{"formula": "Sn_In with added H near the a-Al2O3/a-In3GaZn2O8 interface", "case": "0.0 Å from interface 1 on the amorphous Al2O3 side", "xc": "HISS", "remark": "one site in one model; shallow levels aren't counted", "Fermi-level-independent charge state in the band gap of amorphous In3GaZn2O8 [e]": 2}
{"formula": "near-interface oxygen vacancy in a-HfO2/a-In3GaZn2O8", "case": "2.0 Å from interface 1 on the amorphous HfO2 side", "xc": "DFT-r2SCAN", "remark": "one site in one model; shallow levels aren't counted; a lower structure may be missing", "Fermi-level-independent charge state in the band gap of amorphous In3GaZn2O8 [e]": 2}